{"formula": "hexagonal Sr3Al4Sn2 intermetallic", "sg": "P-62m", "xc": "r2SCAN meta-GGA", "electrons per atom (filled shells, Al 3p)": 2.3, "band centre from the Fermi level (filled shells, Al 3p) [eV]": -2.84, "electrons per atom (filled shells, Sn 5s)": 1.5, "band centre from the Fermi level (filled shells, Sn 5s) [eV]": -7.25, "electrons per atom (filled shells, Sn 5p)": 3.5, "band centre from the Fermi level (filled shells, Sn 5p) [eV]": -1.94}
{"formula": "RbInAl2Cl8", "sg": "R-3", "xc": "r2SCAN+rVV10", "electrons per atom (filled shells, Rb 4p)": 6.0, "band centre from the valence band top (filled shells, Rb 4p) [eV]": -9.26, "electrons per atom (filled shells, In 5s)": 2.0, "band centre from the valence band top (filled shells, In 5s) [eV]": -1.38, "electrons per atom (filled shells, In 5p)": 0.6, "electrons per atom (filled shells, Al 3p)": 1.5}
{"formula": "monoclinic yttrium magnesium manganese oxide Y2MgMnO6", "sg": "C2/m", "xc": "r2SCAN+U", "electrons per atom (filled shells, Y 4d)": 1.2, "band centre from the valence band top (filled shells, Y 4d) [eV]": -2.58, "electrons per atom (filled shells, Mn 3d)": 4.8, "band centre from the valence band top (filled shells, Mn 3d) [eV]": -3.56, "electrons per atom (filled shells, O 2p)": 5.0, "band centre from the valence band top (filled shells, O 2p) [eV]": -2.11}
{"formula": "tetragonal AgIn2AsSe2", "sg": "I-4m2", "xc": "r2SCAN+rVV10", "electrons per atom (filled shells, Ag 4d)": 9.8, "band centre from the valence band top (filled shells, Ag 4d) [eV]": -3.31, "electrons per atom (filled shells, In 5s)": 1.0, "band centre from the valence band top (filled shells, In 5s) [eV]": -6.18, "electrons per atom (filled shells, In 5p)": 1.6, "electrons per atom (filled shells, As 4s)": 1.5}
{"formula": "HfTi6Sn6", "sg": "P6/mmm", "xc": "r2SCAN meta-GGA", "electrons per atom (filled shells, Sn 5p)": 2.9, "band centre from the Fermi level (filled shells, Sn 5p) [eV]": -2.72}
{"formula": "CoNi2As4", "sg": "C2/m", "xc": "r2SCAN meta-GGA", "electrons per atom (filled shells, As 4p)": 3.5, "band centre from the Fermi level (filled shells, As 4p) [eV]": -4.01}
{"formula": "KBeP", "sg": "Pnma", "xc": "r2SCAN meta-GGA", "electrons per atom (filled shells, K 3p)": 6.0, "band centre from the valence band top (filled shells, K 3p) [eV]": -14.22, "electrons per atom (filled shells, P 3p)": 4.1, "band centre from the valence band top (filled shells, P 3p) [eV]": -1.78}
{"formula": "hexagonal Zr5Sb3As", "sg": "P6_3/mcm", "xc": "r2SCAN meta-GGA", "electrons per atom (filled shells, Zr 4d)": 3.3, "band centre from the Fermi level (filled shells, Zr 4d) [eV]": -2.52, "electrons per atom (filled shells, Sb 5s)": 1.5, "band centre from the Fermi level (filled shells, Sb 5s) [eV]": -10.59, "electrons per atom (filled shells, Sb 5p)": 3.5, "band centre from the Fermi level (filled shells, Sb 5p) [eV]": -4.00}